{"formula": "tetragonal Au₄VO₄", "sg": "I4̄2m", "xc": "r2SCAN meta-GGA", "remark": "doubtful: it includes the strain energy of another functional's geometry", "formation energy per atom [eV per atom]": -0.82}
{"formula": "orthorhombic HfTaSi₄", "sg": "F222", "xc": "DFT-LDA", "formation energy per atom [eV per atom]": -0.58}